At the vdW-DF-cx level, the (110) surface of RhNiCuZn [F-43m] (6.1 Å film) (remark: doubtful: the smearing may have much effect on the result) shows a spin polarization P close to the Fermi level of -6.30 % and a highest spin magnetic moment among all atomic sites of 0.061 μB.
According to r2SCAN+rVV10, ZrVTe₄ [P2/m] has a spin polarization P close to the Fermi level of 43.73 % and a highest spin magnetic moment among all atomic sites of 1.830 μB.
According to r2SCAN+rVV10, HfCoNiGa (110) [F4̄3m] (4.2 Å slab) has a spin polarization P close to the Fermi level of 9.85 % and a highest spin magnetic moment among all atomic sites of 1.239 μB.
According to r²SCAN, a neutral rhodium-on-tin antisite defect (Rh_Sn) in CrRh₂Sn [I4/mmm] (32 atoms per supercell) has a spin polarization P close to the Fermi level of -8.65 %, a net spin magnetization integrated over the cell of 2.091 μB and a highest spin magnetic moment among all atomic sites of 3.260 μB.
At the GGA-PBEsol level, EuPdGe₃ (100) [I4mm] (6.6 Å slab) shows a spin polarization P close to the Fermi level of 56.98 % and a highest spin magnetic moment among all atomic sites of 6.794 μB.
At the LDA level, a 2D sheet of ZrVSnSe₆ [Cm] (1 monolayer) (remark: doubtful) shows a spin polarization P close to the Fermi level of 50.88 %.
According to r²SCAN, a neutral nickel vacancy defect (Vac_Ni) (next to 2 Ge and 10 Ni) in Ni₈Ge [I4/mmm] (27 atoms per supercell) (remark: doubtful: the average over energy may be far from the value at the Fermi level itself, and can even change the other way) has a spin polarization P close to the Fermi level of -58.47 %.
According to GGA-PBEsol, Ni substituting for Cr (site 2 of 3) in Cr2Se3 [P-31c] (1 in 16) (remark: doubtful: the average over energy may be far from the value at the Fermi level itself, and can even change the other way) has a spin polarization P close to the Fermi level of 68.96 %.
At the r²SCAN level, a rhodium dopant on an indium site (Rh_In) in hexagonal Ni₃In (1 out of 6) (remark: doubtful: the average over energy may be far from the value at the Fermi level itself, and can even change the other way) shows a spin polarization P close to the Fermi level of -46.20 %.
At the r²SCAN level, a neutral cobalt-on-copper antisite defect (Co_Cu) (site 3 of 3) in CoCu₇ [I4/mmm] (32 atoms per supercell) (remark: doubtful: the run may have ended in a false, metastable or unconverged electronic or spin state) shows a spin polarization P close to the Fermi level of -6.97 % and a net spin magnetization integrated over the cell of 1.931 μB.
According to HSE, Heusler MnCo₂Si (remark: doubtful: the average over energy may be far from the value at the Fermi level itself, and can even change the other way) has a spin polarization P close to the Fermi level of 41.91 %.
At the HSE level, CoNi₂Cu₂Al₅ (110) [P4mm] (8.2 Å slab) (remark: doubtful) shows a spin polarization P close to the Fermi level of 9.59 %.